1. ordered Ge$_{0.5}$Si$_{0.5}$O$_{2}$ (P6$_{3}$, #173): DFT-PBE V/N 17.0 A^3/atom
2. Na2BaMgPNO8 (P3), +2.4% uniaxial strain along [11-20]: PET-OMAD-S (machine-learned potential) V/N 11.9 A^3/atom